Simulation summary

magnesium zirconium titanium nitride MgZr2TiN in P4/mmm by DFT-r2SCAN => log moment slope with log volume 1.39, hydrostatic bulk modulus 134 GPa
CoRh2Se6 in C2/m by DFT-r2SCAN => log moment slope with log volume 4.17, hydrostatic bulk modulus 93.9 GPa
MnV2O6 in C2/m by r2SCAN+U => log moment slope with log volume 0.01, hydrostatic bulk modulus 20.0 GPa
CaYMn2O6 in Pmn21 by r2SCAN+U => log moment slope with log volume 0.45, hydrostatic bulk modulus 187 GPa